First-principles data

DFT-r2SCAN gives SnInPd2 (space group Pmmn) a number of electrons in occupied 4d states per Pd atom of 9.3, a mean energy of the filled palladium 4d states measured from the Fermi level of -3.39 eV, a number of electrons in occupied 5s states per In atom of 1.3, a mean energy of the filled indium 5s states measured from the Fermi level of -5.38 eV, a number of electrons in occupied 5p states per In atom of 1.8 and a mean energy of the filled indium 5p states measured from the Fermi level of -3.05 eV.